Formula & Symmetry & Case & Theory & Remark & Step energy per repeat unit along the edge [meV] & E$_{step}$ per unit length [meV/Å] \\
\hline
Ru & P63/mmc & open step along [1-100] on the (0001) surface, unreconstructed, one layer high, from the vicinal (1 1 -2 11) surface with terraces 7.4 Å wide, mean of two alternating steps & LDA on rescaled PBEsol geometries & the same calculation in r2SCAN+rVV10 missed its lab check & 1275 & 275.2 \\